Compound	Space group	Case	Functional	Remark	Result
excess La atom in non-crystalline Ni55W45	-	initial guess: largest voids, structure relaxed, mean across sites	r2SCAN meta-GGA	a learned potential made the glass	Bader charge of La (at the easiest hop's saddle) 0.95 e; Bader volume of La (at the easiest hop's saddle) 17.9 Å³; magnetic moment of La (at the easiest hop's saddle) 0 μB; distance from La to its nearest atom (at the easiest hop's saddle) 2.50 Å
rutile-structured TiO2 with 1 bismuth substituted for titanium and 1 interstitially incorporated hydrogen per 16 formula units	-	most stable ordering identified (P1), optimized at zero stress, undistorted rutile axes labeled so that a ≤ b	GGA-PBEsol	not checked against measurements; the rutile cell can't hold a distortion that may lower it	lattice constant a 4.606 Å; lattice constant b 4.684 Å; lattice constant c 2.988 Å; volume per formula unit 32.23 Å³; largest deviation of a cell angle from 90° 1.0 degrees
Ga2O3 with an amorphous structure	-	O atom (bonded to 3 Ga; 2.59 Å from the defect) at interstitial H (charge +1; as a hydroxyl; nearest metals Ga at 2.5 Å, Ga at 2.5 Å, Ga at 2.7 Å, Ga at 2.9 Å and Ga at 3.1 Å)	LAK on r2SCAN geometries	such values missed their lab check; a learned potential made the glass	quadrupole coupling C_Q of ¹⁷O 4.94 MHz
2H-WS2	P63/mmc	interstitial H, net spin 1 μB at charge 0 and 0 μB at charge -1	DD-r2SCAN	-	transition level above valence band (0/-1) 1.16 eV; transition level below conduction band (0/-1) 0.35 eV
the reaction Zr(MeCp)2* → Zr(cyclo[C(CH2)CHCHCHCH])(MeCp)* + H* on Al-terminated D023-ZrAl3(110)	-	-	harmonic transition-state theory on r2SCAN+rVV10//rev-vdW-DF2	the same calculation in rev-vdW-DF2 missed its lab check on barriers	log10 of the forward rate constant in s⁻¹ (200 °C) -0.4; log10 of the forward rate constant in s⁻¹ (300 °C) 1.9; log10 of the forward rate constant in s⁻¹ (400 °C) 3.5; log10 of the backward rate constant in s⁻¹ (300 °C, per site at unit coverages) 5.8
zircon (ZrSiO4)	-	N substituting for O (N(O)), charge +2, spin 1/2, about C1 symmetry, nucleus: O with 1 Si at 1.60 Å and 2 Zr at 2.15 to 2.35 Å, 2.5 Å from the atom with the most spin	DD-PBE0 on HSE06 geometries	a lower, rearranged state exists	isotropic ¹⁷O hyperfine coupling a -5.85 MHz; axial ¹⁷O hyperfine coupling b (A∥ = a + 2b) -8.17 MHz; quadrupole coupling eQVzz/h of ¹⁷O -2.96 MHz; net spin on the atom (in its Voronoi cell) 0.045 electrons
monoclinic HfO2	P21/c	Mg on Hf's site next to N on O's site, charge 0, spin 1/2, on the O site with 3 Hf at a mean 2.08 Å, about C1 symmetry, nucleus: Hf with 6 O at 2.04 to 2.27 Å and 1 N at 2.24 Å, 2.24 Å from the atom with the most spin	DD-PBE0 on HSE06 geometries	-	net spin on the atom (in its Voronoi cell) -0.003 electrons
reaction Ru(cymene)(tmm)* → Ru(cymene)* + tmm* on Ru(0001) precovered with 7.5 O per nm²	-	1.59 nm² cell, cymene: p-cymene, tmm: trimethylenemethane	rev-vdW-DF2	this method missed its lab check on clean surfaces' barriers; any barrier to entering the layer is left out; only an estimate, as no saddle converged	energy of the transition state relative to the gas-phase reactant -1.36 eV
Te-doped GaSb (F-43m, 6.25% of Sb sites substituted, 1.1×10²¹ cm⁻³)	-	neutral dopants in a periodic supercell, lattice constants fixed at the undoped r2SCAN+rVV10 values, without SOC	TASK on r2SCAN geometries	not checked against measurements; the sampled k-points may miss some valleys	Fermi level above the conduction band edge (undoped host with as many electrons in jellium) 0.682 eV
pristine W(110)	-	surface W atom (bonded to H and 10 W; level with the adsorbate-free surface's top heavy atom; one of 2 alike) beside intact adsorbed Ti(NMe2)4, adsorbed at a surface density of 0.88 × 10¹⁴ per cm²	PBEsol ΔSCF on r2SCAN+rVV10 geometries	its lab check passed, but had no case like this; at best metastable, as a reacted form is lower	core-level W 4f7/2 binding energy (from the Fermi level, calibrated to one measured line) 31.14 eV; core-level W 4f7/2 binding-energy shift (relative to the substrate's own line) -0.25 eV
the aqueous reaction S(O)2(OH)(OOH) + H14Si9 (SMILES [SiH2]1[SiH]2[SiH2][SiH]3[SiH2][SiH]1[SiH2][SiH]3[SiH2]2) → H2SO4 + H14OSi9 (SMILES O[Si]12[SiH2][SiH]3[SiH2][SiH]([SiH2][SiH]1[SiH2]3)[SiH2]2)	-	undissociated molecules at 1 mol/L in pure water, no explicit solvent	DLPNO-CCSD(T)/CBS//B3LYP-D4 plus ωB97M-V/SMD solvation	checked against only a few measurements	Gibbs energy of reaction at 25 °C -424.2 kJ/mol
HfSiO4	I41/amd	Ti on Hf's site next to a vacancy of O, charge -1, spin 1/2, about Cs symmetry, nucleus: O with 1 Si at 1.61 Å, 1 Ti at 2.11 Å and 1 Hf at 2.20 Å, 2.11 Å from the atom with the most spin	HSE06 hybrid DFT	-	isotropic ¹⁷O hyperfine coupling a 5.08 MHz; axial ¹⁷O hyperfine coupling b (A∥ = a + 2b) -1.73 MHz; quadrupole coupling eQVzz/h of ¹⁷O 3.10 MHz; field-gradient asymmetry η 0.86; net spin on the atom (in its Voronoi cell) 0.016 electrons; net s spin on the atom (in its PAW sphere) -0.001 electrons
interstitial H in amorphous In-Sn oxide (In:Sn = 9:1)	-	153-atom sample no. 4, Fermi level at the conduction band minimum, against ½H2	HSE06 (relaxed in HSE06)	a learned potential made the glass; the activation energy is too high, to judge by measurements on In-Ga-Zn oxides	lowest formation energy plus long-range migration barrier (charge +1) -0.23 eV
a free-standing (101) film of 6 cation layers cut from tetragonal (P42/nmc) Hf0.5Zr0.5O2	-	indexed on a 3.6 × 3.6 × 5.2 Å cell, Hf and Zr in alternate planes, bare, doped with 1 Zn for Hf and 1 O vacancy per 45 Å² cell, dopants in the second cation layer	LDA on r2SCAN+rVV10 geometries	not checked against measurements; the doped film is only metastable	solution energy (taking up wurtzite ZnO and giving off monoclinic HfO2) 0.650 eV per Zn; change on doping in the vacuum-level step (face near the dopants minus far face) -0.84 eV
HfZrO4	Pc	Sc substituting for Hf adjacent to La substituting for Hf (Sc(Hf)–La(Hf)), polar orthorhombic phase, Hf and Zr in alternate (001) planes, charge -1, spin 1/2, about C1 symmetry, nucleus: O with 1 O at 2.08 Å, 2 Zr at 2.17 to 2.29 Å, 1 Hf at 2.20 Å and 1 Sc at 2.31 Å, 2.08 Å from the atom with the most spin	r2SCAN on HSE06 geometries	this charge is never the stable one; in a test radical the isotropic part was over 25% off the all-electron value	isotropic ¹⁷O hyperfine coupling a -95.8 MHz; axial ¹⁷O hyperfine coupling b (A∥ = a + 2b) -63.5 MHz
GaN	-	Ca substituting for Ga adjacent to As substituting for N (Ca(Ga)–As(N)), charge +2, spin 1/2, about C1 symmetry, nucleus: Ga with 3 N at 1.90 to 1.94 Å and 1 As at 2.38 Å, 2.38 Å from the atom with the most spin	DD-PBE0 on HSE06 geometries	the isotropic part lacks core polarization	isotropic ⁶⁹Ga hyperfine coupling a -5.59 MHz; axial ⁶⁹Ga hyperfine coupling b (A∥ = a + 2b) 17.1 MHz
rutile GeO2	P42/mnm	Ga substituting for Ge (Ga(Ge)), μ_tot(q = 0) = 1 μB, μ_tot(q = -1) = 0 μB	HSE06 + one-dimensional multiphonon theory	from an extrapolated curve; near or past the s-wave limit, so it only shows fast capture; such values missed their lab check badly, and real capture can be far faster	direct multiphonon capture cross-section at 300 K (hole capture at charge -1) 2.6e-14 cm²; direct multiphonon capture cross-section at 150 K (hole capture at charge -1) 1.2e-14 cm²; direct multiphonon capture cross-section at 450 K (hole capture at charge -1) 4.6e-14 cm²; direct multiphonon capture coefficient at 300 K (hole capture at charge -1) 2.7e-07 cm³/s; activation energy of the capture cross-section near 300 K (hole capture at charge -1) 0.04 eV
tetragonal SrTiO3	I4/mcm	vanadium (V, which isn't a vacancy) on Ti's site, charge 0, spin 1/2, about C1 symmetry, nucleus: O with 1 V at 1.93 Å, 1 Ti at 1.96 Å and 2 Sr at 2.67 to 2.73 Å, 1.93 Å from the atom with the most spin	r2SCAN on HSE06 geometries	some of the distortion may be the host's own	quadrupole coupling eQVzz/h of ¹⁷O -2.10 MHz; net spin on the atom (in its Voronoi cell) 0.022 electrons
monoclinic ZrO2(010) between TiN(001) electrodes	-	added Al atom (bonded to 5 O at 1.78 to 1.97 Å; 2.4 Å into the monoclinic ZrO2(010) from the electrode's outer plane) at Al on N's site (2.4 Å into the monoclinic ZrO2(010) from the electrode's outer plane) in a stack	r2SCAN meta-GGA	one small model of the interface; the stack has a lower, rebuilt form; includes a wider rearrangement of the stack; atoms move off their sites; the stack's own moments are left out	Bader charge of Al (ground state) 2.53 e; gain of electrons on the atom with a core hole (in the bands within about 1 eV of the Fermi level) 0.08
interstitial Si near the interface of SiO2 on Si(001) (model 3)	-	2.3 Å from interface 1 on the a-SiO2 side, q = +2: 2 O + 2 Si neighbours, q = -2: 3 Si neighbours	HSE06 hybrid DFT	one site in one model; one charge is only metastable; includes a wider rearrangement of the stack; the defect moves or rebonds away from this site; not converged with the cell's size; its depth differs with its charge; this method missed its lab check; includes rebonding	mass-weighted displacement ΔQ between the charge states (0/-2) 23.1 amu^½ Å
Y at the Σ5 (001) twist grain boundary in bcc Mo	-	one solute atom per 0.99 nm²	RPBE	only its sign in r2SCAN was checked against measurements	Rice-Wang change in the work of separation per solute atom (negative if embrittling) (solute left where the cleavage finds it) -1.83 eV
amorphous Ga-Zn oxide (Ga:Zn = 2:1)	-	Zn atom (bonded to 4 O; 3.68 Å from the defect) at an O vacancy holding one H (charge +1; as H on metal; the missing O was bonded to 3 Ga; nearest metals Ga at 1.6 Å, Ga at 2.2 Å, Ga at 2.7 Å, Zn at 3.2 Å and Ga at 3.5 Å)	LAK on r2SCAN geometries	such values missed their lab check; a learned potential made the glass; the sign means little, as η is near 1	quadrupole coupling C_Q of ⁶⁷Zn -15.7 MHz
amorphous InGaZnO4 surface carrying 6.9 × 10¹⁴ OH/cm²	-	band of the Si-H stretch of SiH3 bonded to O (the 3rd highest in wavenumber of 3 such; one mode per cell) at the reacting site before the step O-H* + O-SiH3* → (O)2SiH2* + H2 (earlier: SiH3(NiPr2) binds at O-H and loses NiPr2 as HNiPr2), simulation cell of 1.2 nm²	rev-vdW-DF2	not checked against measurements; one small patch, and a learned potential made the glass	infrared intensity (per cell, field normal to the surface) 1.2 km/mol
Si(110) covered with hydrogen except at the reacting site	-	band of the bend of GeH bonded to Ge and two Si (mixed with the wag of AsH2 bonded to Ge; 2 modes per cell) at the reacting site after the step AsH3(g) → AsH2* + H* (at two bonded surface atoms (bare Ge and bare Ge)), simulation cell of 1.3 nm²	r2SCAN+rVV10	the product may have lower forms	harmonic wavenumber of the band's lowest mode 576 cm-1; harmonic wavenumber of the band's highest mode 581 cm-1
*Rh(CH2CHCH2)3 → *Rh(CH2CHCH2)2(CH2CHCH) + *H over Rh(100)	-	-	harmonic transition-state theory on optB88-vdW//rev-vdW-DF2	the same calculation in rev-vdW-DF2 missed its lab check on barriers; a bond is so stretched that an adsorbate may be little more than its pieces; it probably has a faster way to split	log10 of the forward rate constant in s⁻¹ (200 °C) 11.2; log10 of the forward rate constant in s⁻¹ (300 °C) 11.6; log10 of the forward rate constant in s⁻¹ (400 °C) 11.8; log10 of the backward rate constant in s⁻¹ (300 °C, per site at unit coverages) 6.6
α-cristobalite SiO2(101) slab bearing 4.9 single silanols (≡Si-OH) per square nanometer of surface	-	band of the Si-O stretch of OH bonded to Hf and Si (one mode per cell) at the reacting site before the step O-HfBr3* + NH3 → O-HfBr2(NH2)* + HBr (earlier: HfBr4 binds at O-H and loses Br as HBr), simulation cell of 1.6 nm²	HSE06-D3(BJ)	-	mean length of the stretching bonds 1.674 Å
the reaction H2* → 2 H* on Ir(111) precovered with 2.5 (Cp) per nm²	-	1.61 nm² cell	r2SCAN+rVV10//rev-vdW-DF2	the same calculation in rev-vdW-DF2 missed its lab check on clean surfaces' barriers; the saddle is mainly another motion than the bond's breaking	activation barrier from the adsorbed reactant 0.13 eV; reverse activation barrier from the separately adsorbed products 1.19 eV; energy of the transition state relative to the gas-phase reactant 0.02 eV
gas-phase ion-pair formation e⁻ + Zr(NMe2)(OH) → Zr(OH)⁻ + NMe2⁺ (rearranged) + e⁻	-	-	r2SCAN-D4//ωB97X-D3(BJ)	not checked against measurements; a ground state's spin is unsure	thermochemical threshold energy at 0 K 9.12 eV
O interstitial near the Al2O3/Al0.25Ga0.75N(0001) interface	-	5.9 Å into the Al0.25Ga0.75N from interface 1, the Ga face, (0001), of Al0.25Ga0.75N against Al2O3, bonded to 1 Al + 3 Ga at charge +2, bonded to 1 Al + 2 Ga at charge -2, Fermi level at the VBM of Al0.25Ga0.75N, against O2 molecules	r2SCAN meta-GGA	one site in one model; includes a wider rearrangement of the stack; the defect moves or rebonds away from this site; not checked against measurements	formation energy (charge +2) -0.89 eV; formation energy (charge +1) 0.19 eV
reaction Ta(CH3)3Cl2* + H* → Ta(CH3)2Cl2* + CH4* on Al-terminated Al3Ta(110) precovered with 17.2 H per nm²	-	A = 1.4 nm²	rev-vdW-DF2	the barrier may be too high, as the path starts above the reactants' lowest state; the surface itself rearranges; the layer rearranges into a higher form than its reference, and a lower one may exist; the search may have missed a lower arrangement of the layer; may include a further rebuilding of the surface	Ta-C distance in the transition state (breaking bond) 2.31 Å; C-H distance in the transition state (forming bond) 1.43 Å; magnitude of the transition state's imaginary frequency (rigid slab) 1092 cm-1; net Bader charge on the adsorbate in the transition state -0.14 e; zero-point correction to the forward barrier -0.03 eV
Ge	Fd-3m	substitutional Au on the Ge site at the 90° Shockley partial dislocation, Burgers vector 1/6⟨112⟩, line along ⟨110⟩, glide plane (111), core structure: glide set, with the double-period reconstruction, one defect per 16.1 Å of line	r2SCAN meta-GGA	not checked against measurements	transition level above the bulk valence band (+1/0, in the bulk) 0.05 eV; transition level above the bulk valence band (0/-1, in the bulk) 0.14 eV
bare wurtzite ZnO(10-10)	-	ordered monolayer of the alcohol C18H38O (R-OH → RO* + H*, R = octadecyl, H* on a surface anion), 3.98 molecules per nm², 2 per cell	BEEF-vdW on rev-vdW-DF2 geometries	not checked against measurements; protons moved, so the layer isn't quite the equation's product	reaction energy per molecule (from the uncoated surface and the gas, negative if favourable) -2.25 eV